DFT results

r²SCAN gives MnFeZn4 in Immm (shear strain of +1.12% between the [100] and [001] directions) a net magnetic moment of 1.03 μB/atom.

r2SCAN+D3(BJ) predicts that C10H14O4Pt in P-1 (at p = 1.5 GPa) has a mean electron effective mass of 2.37 m_e.

PBEsol gives PbSiGe2 in Pmm2 (-0.75% isotropic strain within the (001) plane) a calculated band gap of 0.00 eV.

HSE06 predicts that ilmenite-type ZnTiO3 (uniaxial strain ε = +1% along [0001]) has a volume of 10.4 Å³/atom.